Computed values

- NaInO2 (sodium indate) [R-3m]: TASK theoretical VBM–CBM gap 3.90 eV [experimental value: band gap 3.9 eV (powder)]
- Sr2PtP (strontium platinum phosphide) [Amm2]: DFT-HSE06 theoretical VBM–CBM gap 0.00 eV